Computed values

compound & symmetry & functional & pressure derivative of the highest mode frequency [cm-1/GPa] & mode Grüneisen parameter of the highest-frequency phonon & lowest mode Grüneisen parameter γ$_{i}$, excluding modes below 50 cm-1 & B [GPa] & experimental value \\
\hline
Pt$_{2}$CsSe$_{3}$ & #166 & r²SCAN+rVV10 & 3.0 & 0.37 & -0.1 & 29 & - \\
hexagonal iron monostannide & - & r2SCAN & 4.4 & 1.56 & 0.1 & 93 & - \\
Cu2HgO4 & I41/amd & r2SCAN & 2.5 & 0.23 & -0.5 & 60 & - \\
rock-salt niobium carbide & #225 & r2SCAN & 3.5 & 2.14 & 2.14 & 311 & bulk modulus = 300 GPa (ultrasonic) \\